Simulation summary

compound, symmetry, system, functional, calculated electronic band gap [eV]
tetragonal Bi1 Pb1 Sb1 Te4, I-4m2, under an applied pressure of 3 GPa, revPBE, 0.00